Computed values

1. Rb24BaCd7I40 [I-4m2, #119]: HSEsol calculated band gap with spin-orbit coupling 3.37 eV, density 4.20 g/cm³, energy above competing phases 36 meV/atom
2. K2SnSe3 [P2_1/c, #14]: HSE06 calculated band gap 2.6 eV